Simulation summary

HISS gives near-interface oxygen vacancy in a-La2O3/a-SiO2 (d = 4.1 Å from interface 1 into a-La2O3, local coordination 4 × La) (remark: one site in one model; the glass itself may hold the carrier; not converged with the cell's size; the same calculation in HSE06 missed its lab check) a trap energy ET − EV for the +1/0 transition, with respect to the a-La2O3 valence band of 4.62 eV.

TASK predicts that defect complex V_O + 2 H near the heterointerface of an amorphous La2O3 film on amorphous HfO2 (d_int = 0.5 Å (in a-HfO2, from interface #1)) (remark: one site in one model; a metastable level in HSE06; the glass itself may hold the carrier; includes a wider rearrangement of the stack; its depth differs with its charge; the same calculation in HSE06 missed its lab check) has a trap energy ET − EV for the +2/+1 transition, with respect to the a-La2O3 valence band of 4.13 eV.